DFT results

Q: What does r2SCAN+rVV10 give for I4/mmm Ba2ZrS4(001) on F-43m AlP(100)?
A: The work of separation is 0.827 J/m², the minimum distance across the interface d_min is 2.27 Å and the interfacial dipole shift is -2.57 eV.

Task: estimate the DFT (r2SCAN) result for Ba4ZrTi3O12 (I4mm).
Answer: calculated VBM–CBM gap 2.47 eV

Task: estimate the r2SCAN+rVV10 result for PbClF(001) on Ge(100).
Answer: work of separation 0.419 J/m², minimum distance across the interface d_min 3.45 Å and interfacial dipole shift 0.720 eV

Task: estimate the r2SCAN+rVV10 result for Ba₃P₂O₈(0001) on ScAl₃N₄(010) [wurtzite (11-20)].
Answer: work of separation 0.819 J/m², minimum distance across the interface d_min 1.92 Å and interfacial dipole shift -1.97 eV